Computed values

formula	symmetry	case	method	result
Al<sub>3</sub>PAs<sub>2</sub>	P3m1, no. 156	at 3 GPa	r2SCAN	a 3.920 angstrom; lattice parameter c 9.603 angstrom; mass density 3.402 g cm⁻³; mean NN distance 2.385 angstrom; shortest bond length from P to its first coordination sphere 2.346 angstrom; d<sub>max</sub> from P to its first coordination shell 2.379 angstrom
PtCs2Cl2Br2	No. 25	-2% biaxial strain in the (001) plane	r2SCAN	a 4.743 angstrom; lattice parameter b 7.443 angstrom; lattice parameter c 7.698 angstrom; mass density 4.226 g cm⁻³; mean NN distance 2.702 angstrom; shortest bond length from Cs to its first coordination sphere 3.501 angstrom
Rb<sub>4</sub>HCl<sub>3</sub>	Cmmm, no. 65	at 2 GPa	r2SCAN	a 8.905 angstrom; lattice parameter b 12.57 angstrom; lattice parameter c 4.443 angstrom; mass density 3.000 g cm⁻³; mean NN distance 3.087 angstrom; shortest bond length from H to its first coordination sphere 3.022 angstrom
Hf2SnS2Se4	P3m1	-2% uniaxial strain along [11-20]	r2SCAN+D3(BJ)	a 3.722 angstrom; lattice parameter c 18.42 angstrom; mass density 6.508 g cm⁻³; mean NN distance 2.612 angstrom; shortest bond length from Se to its first coordination sphere 2.650 angstrom; d<sub>max</sub> from Se to its first coordination shell 2.688 angstrom